{"compound": "GaFeMg", "space_group": "I4mm, No. 107", "method": "PBEsol+SOC", "remark": "not the ground state", "magnetic moment per atom [μB per atom]": 0.20}
{"compound": "Be3CdTe4", "space_group": "Pmm2, No. 25", "method": "HSE06", "theoretical lowest direct band-gap energy E_dir [eV]": 2.425, "hole effective mass (harmonic mean over directions) [m_e]": 0.350, "G_VRH [GPa]": 32.04, "Young's modulus (Voigt–Reuss–Hill average) [GPa]": 80.24, "Poisson's ratio (Hill)": 0.252, "polycrystalline P-wave velocity [km s⁻¹]": 4.246}
{"compound": "B2 MnNi", "system": "+3% axial strain in the [111] direction", "method": "LDA", "average DOS within approximately ±0.2 eV of the Fermi level [states/eV per atom]": 0.736, "⟨v_F⟩ [10⁵ m/s]": 3.430, "spin polarization around the Fermi energy [%]": -65.31, "maximum local spin moment [μB]": 3.588, "ΔE vs. the undeformed cell [meV/atom]": 8.722, "applied uniaxial stress (σ > 0 for tension) [GPa]": 7.892}
{"compound": "β-Mg3As2", "space_group": "P-3m1", "method": "PBEsol", "ΔE_f [eV per atom]": -0.61, "measured": "Mg3As2 (phase not stated): formation enthalpy -0.7701 eV/atom (298 K)"}
{"compound": "Cd3Hg2S2Te3", "space_group": "Imm2, No. 44", "method": "LDA", "ΔE_f [eV per atom]": -0.34}
{"compound": "HgRb2GeSe4", "space_group": "I-4, No. 82", "method": "PBEsol", "remark": "doubtful", "average high-frequency dielectric constant": 6.295, "orientationally averaged refractive index in the long-wavelength limit": 2.509}
{"compound": "Cd4SnS4Te", "space_group": "R3m", "method": "PET-OMat-S (machine-learned potential)", "atomic volume [Å^3/atom]": 23.1}
{"compound": "Cr4VTi", "space_group": "F-43m, No. 216", "method": "revTPSS", "ΔE_f [eV per atom]": -0.02}